DFT results

1. cesium indium sulfide CsInS2 (space group #15): r2SCAN static dielectric constant 8
2. barium gallium selenide BaGa2Se4 (space group #66): r2SCAN static dielectric constant 9
3. Ca2NI (space group #194): PBEsol static dielectric constant 15
4. CsIBr6 (space group #166), on the lattice of CsICl6: PBEsol (remark: doubtful) static dielectric constant 19
5. barium zirconium lead oxide Ba2ZrPbO6 (space group #225), +1% uniaxial strain along [111]: r2SCAN static dielectric constant 38
6. K2HgSiSe4 (space group #121), +1.2% uniaxial strain along [001]: r2SCAN static dielectric constant 11
7. Li2TlPO4 (space group #121): PBEsol static dielectric constant 13
8. Hf2GeN4 (space group I-42d), -2.4% uniaxial strain along [001]: r2SCAN static dielectric constant 28
9. Rb2NaRhI4Br2 (space group #12), at 4 GPa: r2SCAN static dielectric constant 8
10. ZnAlSbTe (space group R3m), +2% uniaxial strain along [1-100]: PBEsol (remark: doubtful) static dielectric constant 13
11. MgZn4S3Te2 (space group #44), +2% uniaxial strain along [100], other dimensions held: r2SCAN static dielectric constant 10
12. rubidium tantalum fluoride RbTaF6 (space group #225), +3% uniaxial strain along [111], other dimensions held: PBEsol static dielectric constant 4
13. MgCd3S4 (space group P3m1), -1.5% uniaxial strain along [0001]: PBEsol static dielectric constant 9
14. Zn3Cd2In2S8 (space group F222): PBEsol (remark: doubtful) static dielectric constant 10
15. LaPbSbO6 (space group #149), +2% biaxial strain in the (11-20) plane: PBEsol static dielectric constant 17
16. Sr2LuAsO6 (space group #225): PBEsol static dielectric constant 28
17. SiN2 (space group #205), +2% uniaxial strain along [111], other dimensions held: r2SCAN+D3(BJ) static dielectric constant 11
18. NaCd2InSe4 (space group I-42m): PBEsol (remark: doubtful) static dielectric constant 10
19. Li2SiS3 (space group #9): PBEsol static dielectric constant 7
20. Sr6Al4As5P3 (space group #1): PBEsol (remark: doubtful) static dielectric constant 17
21. SrAl2S4 (space group I422): r2SCAN+D3(BJ)-ATM static dielectric constant 9
22. potassium calcium chloride K2CaCl4 (space group #12), +2% biaxial strain in the (010) plane: r2SCAN static dielectric constant 6
23. Fr2AgBiBr2Cl4 (space group I4/mmm): r2SCAN+D3(BJ)-ATM static dielectric constant 11
24. Na2SiS3 (space group Cmc21): r2SCAN static dielectric constant 6
25. sodium yttrium ruthenium hydride NaYRuH6 (space group #216), -0.8% biaxial strain in the (111) plane: PBEsol static dielectric constant 12
26. KLi2SbSeS3 (space group #8): PBEsol static dielectric constant 8
27. BaCaOS (space group P63mc): PBEsol static dielectric constant 10
28. Mg2SiO4 (space group #122), at 3 GPa: r2SCAN+D3(BJ)-ATM static dielectric constant 8; vs measured: Mg2SiO4 (forsterite, Pnma) at ambient pressure: static permittivity = 6.2 (at 1 MHz)
29. Ba3Sr3S2Se4 (space group C2): r2SCAN static dielectric constant 12
30. ordered GaP0.6As0.4 (space group #160): PBEsol (remark: doubtful) static dielectric constant 14
31. calcium lead oxide CaPbO3 (space group #12): r2SCAN static dielectric constant 12
32. Al5PAs3Sb (space group #160): PBEsol (remark: doubtful) static dielectric constant 12